Zn4SiTe6 in P-42m, H interstitial (H_i) / the study of a defect (r²SCAN+rVV10, against HSE06's band edges) / E_f(defect) at EF = (EV + EC)/2 for the most favorable chemical potentials 1.62 eV / E_f(H_i⁺, EF = E_VBM) 0.84 eV
MgAl2Se4 (magnesium aluminum selenide) in I-4, Be substitutional on Al (Be_Al) / the study of a defect (r²SCAN+rVV10, against HSE06's band edges) / E_f(defect) at EF = (EV + EC)/2 for the most favorable chemical potentials 0.40 eV